Simulation summary

Q: What does r2SCAN meta-GGA give for intermetallic ZrNiCuAl (F-43m, cubic)?
A: The average DOS within approximately ±0.2 eV of the Fermi level is 0.421 states/eV per atom and the ⟨v_F⟩ is 3.895 10⁵ m/s.

Q: What does MS1 give for a (100) slab of LaRh2SbAs (P4/nmm, tetragonal) (film thickness 6.6 Å)?
A: The average DOS within approximately ±0.2 eV of the Fermi level is 0.683 states/eV per atom.

Task: estimate the MS1 result for a (010) slab of IrTe5 (iridium telluride) (C2/m, monoclinic) (film thickness 10.2 Å).
Answer: average DOS within approximately ±0.2 eV of the Fermi level 0.546 states/eV per atom

Q: What does r2SCAN meta-GGA give for a (001) slab of orthorhombic EuCoO3 (film thickness 10.5 Å)?
A: The average DOS within approximately ±0.2 eV of the Fermi level is 0.643 states/eV per atom, the spin polarisation near the Fermi level is 59.46 % and the highest spin magnetic moment among all atomic sites is 6.220 μB.

Task: estimate the HSE12s result for intermetallic FeCo5 (P-3m1, trigonal).
Answer: average DOS within approximately ±0.2 eV of the Fermi level 0.337 states/eV per atom, spin polarisation near the Fermi level -39.87 % and highest spin magnetic moment among all atomic sites 3.412 μB

Q: What does r2SCAN meta-GGA give for a (110) slab of Zr4CN3 (P4/mmm, tetragonal) (film thickness 6.9 Å) (remark: doubtful)?
A: The average DOS within approximately ±0.2 eV of the Fermi level is 0.218 states/eV per atom.

Task: estimate the optB88-vdW result for YCoSb2 (yttrium cobalt antimonide) (P4/nmm, tetragonal).
Answer: average DOS within approximately ±0.2 eV of the Fermi level 0.567 states/eV per atom, spin polarisation near the Fermi level 11.35 % and highest spin magnetic moment among all atomic sites 0.819 μB

Q: What does DFT (PBEsol) give for a (110) slab of intermetallic Ti2MoCu (Fm-3m, cubic) (film thickness 6.5 Å)?
A: The average DOS within approximately ±0.2 eV of the Fermi level is 1.068 states/eV per atom.

Task: estimate the r2SCAN meta-GGA result for a (100) film of MgPtIn (about 14 Å thick).
Answer: average DOS within approximately ±0.2 eV of the Fermi level 0.253 states/eV per atom

Q: What does r2SCAN meta-GGA give for the (10-10) surface of Y3IrAu2In3 (P-62m) (13.2 Å film)?
A: The average DOS within approximately ±0.2 eV of the Fermi level is 0.730 states/eV per atom.

Task: estimate the HSE06 hybrid DFT result for a (100) slab of intermetallic BaPtAuBi2 (around 10 Å in thickness, indices relative to the ordered structure's axes, outermost Bi exchanged for P).
Answer: average DOS within approximately ±0.2 eV of the Fermi level 0.346 states/eV per atom

Task: estimate the r2SCAN+D3(BJ) result for HfNb2Te6 (hafnium niobium telluride) (C2/m, monoclinic).
Answer: average DOS within approximately ±0.2 eV of the Fermi level 0.505 states/eV per atom

Q: What does BEEF-vdW give for a (111) slab of Nb2Ru6B (niobium ruthenium boride) (Fm-3m, cubic) (film thickness 9.1 Å)?
A: The average DOS within approximately ±0.2 eV of the Fermi level is 1.094 states/eV per atom.

Task: estimate the r2SCAN+SOC result for a (100) slab of intermetallic Ta3Mo5 (I4mm, tetragonal) (film thickness 11.2 Å).
Answer: average DOS within approximately ±0.2 eV of the Fermi level 0.681 states/eV per atom

Q: What does DFT (PBEsol) give for intermetallic Pd2AgCu3 (P4/mmm, tetragonal)?
A: The average DOS within approximately ±0.2 eV of the Fermi level is 0.249 states/eV per atom, the G_H is 47.03 GPa, the Hill-averaged Young's modulus is 129.0 GPa, the elastic constant C11 is 181.1 GPa, the elastic constant C12 is 163.4 GPa and the elastic constant C13 is 155.4 GPa.

Task: estimate the DFT-LDA result for intermetallic Ca2Bi3 (C2/m, monoclinic).
Answer: average DOS within approximately ±0.2 eV of the Fermi level 0.479 states/eV per atom